We ran DFT (r2SCAN) on rhombohedral MgPb₂TeO₆ (space group R3, rhombohedral) and found that its formation enthalpy is -1.62 eV atom⁻¹.
We ran DFT (r2SCAN) on trigonal MoLu₂Ba₃O₉ (space group P3̄m1, trigonal) and found that its formation enthalpy is -3.21 eV atom⁻¹.
When tetragonal Ir₃Lu₂Li₇ (space group P4/mmm, tetragonal) is calculated with DFT (PBEsol), the formation enthalpy is -0.27 eV atom⁻¹.
When MoRu2Pd2Be3 (space group P4/mmm) is calculated with DFT (r2SCAN), the formation enthalpy is -0.35 eV atom⁻¹.